DFT results

| Crystal | Symmetry | System | Method | Result |
|---|---|---|---|---|
| ScHfCuGa | F-43m | neutral Ga-on-Sc antisite, 32-atom cell | r2SCAN+D3(BJ)-ATM | D(E) averaged from about 0.4 eV below to about 0.4 eV above E_F 0.551 states/eV per atom; spin polarisation of the electronic states near the Fermi level 3.23 %; total spin magnetic moment of the cell 5.835 μB; maximum site-projected spin moment 0.509 μB |
| Ti4VGe3 | C2/c | Mn substituting for V, 1 in 4 | r2SCAN+rVV10 | D(E) averaged from about 0.4 eV below to about 0.4 eV above E_F 0.749 states/eV per atom |
| ZnCdHg3S2Te3 | Pm | - | Stillinger-Weber (force field) | arithmetic mean of the Voigt and Reuss shear moduli 17.83 GPa; VRH Young's modulus 47.98 GPa; highest zone-center phonon frequency of the computed cell 407.3 1/cm; formation energy referenced to the R3m phases of Cd₂Hg₃S₂Te₃ and Zn₂Hg₃S₂Te₃ 2.962 meV/atom; Voigt-Reuss-Hill Poisson ratio ν_VRH 0.345; polycrystalline longitudinal elastic wave velocity v_l 3.259 km s⁻¹ |
| TiSe₃ | P2₁/m, no. 11 | substitutional Te impurity at the Se site (Te(Se)) (site 3 of 3), 1 in every 24 substituted | r2SCAN+D3(BJ) | cell parameter a 5.337 Å; b 3.556 Å; unit cell dimension c 9.272 Å; average bond length at the dopant site (4 nearest neighbors) 2.820 Å; atomic volume change ΔΩ/Ω_0 1.148 % |